Within GGA-PBEsol, the (0001) face of rhombohedral Nb4 Sn2 V1 (R$\bar{3}$m) (13.1 Å thin film) is found to have a work function of 4.0 eV.
Within SevenNet-0 (machine-learned potential), a neutral La-on-Ca antisite in CaLaAsSe (R3m) (28-atom cell, from the pure elements) is found to have an E$_{form}$ of -0.6 eV.
Within GGA-PBEsol, a neutral magnesium monovacancy (V$_{\mathrm{Mg}}$) in tetragonal Cd1 Mg1 O4 Zn2 (I$\bar{4}$2m) (32-atom cell, μ$_{i}$ = μ$_{i}$(pure element)) is found to have an E$_{form}$ of 8.3 eV.
trigonal Al3 Cu1 Ni1 (P3m1) was studied in HSE06 (remark: doubtful: it includes the strain energy of another functional's geometry), where its formation energy per atom equals -0.5 eV atom⁻¹.